- 4H-SiC (P63mc), Na on Si's site, 4H polytype, quasi-cubic (k) Si site, neutral, 3 unpaired electrons, 1e20 defects/cm³, averaged over directions: r²SCAN + T-matrix and Boltzmann transport (remark: this method missed its lab check; leaves out scattering by the defect's spin or reorientation; the change in the bonds probably reaches beyond the atoms calculated) lattice thermal conductivity at 300 K (with only the defect's mass change) 418 W/(m K), lattice thermal conductivity at 300 K (with only the defect's force-constant change) 174 W/(m K)
- wurtzite aluminum nitride (P63mc), lithium dopant on an aluminum site (Li(Al)), neutral defect with 2 unpaired electrons, concentration 1 × 10²⁰ cm⁻³, directionally averaged: r²SCAN + T-matrix and Boltzmann transport (remark: this method missed its lab check; leaves out scattering by the defect's spin or reorientation; the change in the bonds probably reaches beyond the atoms calculated; rough, as its electronic state depends on the k-points) lattice thermal conductivity at 300 K (with only the defect's mass change) 285 W/(m K), lattice thermal conductivity at 300 K (with only the defect's force-constant change) 128 W/(m K)